Computed values

Crystal, System, Theory, Remark, Result
N on Si's site near the interface of SiO2 on Si(001), 2.8 Å into the Si from interface 1, hybrid DFT (HSE06), one site in one model; includes a wider rearrangement of the stack; this method missed its lab check, "E(+1/0) − E_V, with E_V of Si 0.07 eV; E(0/-1) − E_V, with E_V of Si 0.55 eV"
"dissociative electron ionisation of isolated IrCl(CO) (products: IrCl, CO⁺, 2 e⁻)", -, ωB97M-V//ωB97X-D3(BJ), not checked against measurements, 0 K thermochemical threshold energy 16.59 eV